Computed values

RPBE predicts that tetragonal tin tungstate (SnWO4) [I41md] (remark: doubtful: it includes the strain energy of another functional's geometry) has an enthalpy of mixing ΔH_mix from the P42/mnm end members SnO2 and WO2 of 39.96 meV atom⁻¹.